DFT results

## Al9 Ni1 Pt5 in No. 156, point defect Ni_Al^{0} (site 3 of 9), 45-atom cell, from the pure elements
r2SCAN results
formation energy: 2.06 eV

## YNi2Zn3 in P6/mmm, neutral Zn-on-Y antisite, 36-atom cell, from the pure elements
r²SCAN+rVV10 results
formation energy: 2.69 eV

## GaAl5PAs5 in R3, neutral As vacancy (site 3 of 3), 24-atom cell, from the pure elements
HSE06 results
remark: doubtful: it includes the strain energy of another functional's geometry
formation energy: 4.59 eV

## Cu5 Mg4 Zn1 in No. 123, point defect Mg_Zn^{0}, 40-atom cell, from the pure elements
r²SCAN+D3(BJ)-ATM results
formation energy: 0.10 eV

## Ge4Si3 in I-4m2, neutral H interstitial, 28-atom cell, Si-rich
PBEsol results
formation energy: 1.43 eV

## UFe8Al4 in C2/m, neutral Al-on-Fe antisite (site 2 of 2), 26-atom cell, from the pure elements
SevenNet-0 (machine-learned potential) results
formation energy: -0.87 eV

## HfSnPt2Se8 in C2/m, neutral Se vacancy (site 1 of 4), 24-atom cell, from the pure elements
r²SCAN+rVV10 results
formation energy: 2.28 eV

## Ag1 Au1 In1 in No. 107, point defect Vac_In^{0}, 27-atom cell, from the pure elements
PET-OMAD-S (machine-learned potential) results
formation energy: 1.02 eV

## Ga2 Mg1 Pt2 Zn2 in No. 166, point defect Mg_Ga^{0}, 28-atom cell, from the pure elements
HSE06 results
remark: doubtful: it includes the strain energy of another functional's geometry
formation energy: 0.01 eV

## Ca2 La3 Sn3 in No. 193, point defect Vac_Sn^{0}, 32-atom cell, from the pure elements
PBEsol results
formation energy: 2.90 eV

## Cl2 I2 K2 Mg1 in No. 139, point defect Vac_Mg^{0}, 35-atom cell, from the pure elements
r2SCAN results
formation energy: 6.11 eV

## ZrIr2Pd in P4/mmm, neutral Pd-on-Zr antisite, 32-atom cell, from the pure elements
r²SCAN-L results
remark: doubtful: it includes the strain energy of another functional's geometry
formation energy: 4.00 eV

## B2 Co1 Mn1 in No. 26, point defect Vac_B^{0} (site 1 of 2), 32-atom cell, from the pure elements
HSE06 results
remark: doubtful: it includes the strain energy of another functional's geometry
formation energy: -0.33 eV

## Cu1 Ga4 Rh3 Sr2 in No. 115, point defect Rh_Ga^{0} (site 3 of 3), 30-atom cell, from the pure elements
PBEsol results
formation energy: 1.46 eV

## SnSi5N8 in Pm, neutral Si vacancy (site 2 of 5), 28-atom cell, from the pure elements
PBEsol results
formation energy: 7.25 eV

## Pt4 S1 Se5 Te2 in No. 6, point defect Vac_Te^{0} (site 2 of 2), 24-atom cell, from the pure elements
MACE-MPA-0 (machine-learned potential) results
remark: doubtful: it includes the strain energy of another functional's geometry
formation energy: 1.42 eV

## Ge5 Si11 in No. 156, point defect Vac_Ge^{0} (site 2 of 5), 64-atom cell, Si-rich
revTPSS results
remark: doubtful: it includes the strain energy of another functional's geometry
formation energy: 2.42 eV

## MgPb3S4 in C2/m, neutral Pb vacancy (site 3 of 3), 48-atom cell, from the pure elements
HSE06 results
remark: doubtful: it includes the strain energy of another functional's geometry
formation energy: 2.19 eV

## Cd7 Hg1 Se7 Te1 in No. 8, point defect H_i^{0}, 32-atom cell, from the pure elements
LDA results
remark: doubtful: it includes the strain energy of another functional's geometry
formation energy: 1.10 eV

## B4 Os1 Pu1 in No. 65, point defect Vac_B^{0} (site 3 of 3), 24-atom cell, from the pure elements
PBEsol results
remark: not the ground state
formation energy: 1.65 eV

## Pt2 Se3 in No. 12, point defect Vac_Pt^{0} (next to 6 Se), 30-atom cell, Se-rich
r²SCAN+D3(BJ) results
formation energy: 2.53 eV

## Sc3NbO in Pm-3m, neutral Nb-on-Sc antisite, 40-atom cell, from the pure elements
r2SCAN results
formation energy: 0.21 eV

## Al1 As6 In5 in No. 6, point defect Vac_As^{0} (site 3 of 6), 24-atom cell, from the pure elements
r2SCAN results
formation energy: 2.76 eV

## Cr1 Fe4 Rh1 in No. 216, point defect Vac_Fe^{0}, 24-atom cell, from the pure elements
MACE-MPA-0 (machine-learned potential) results
formation energy: 1.21 eV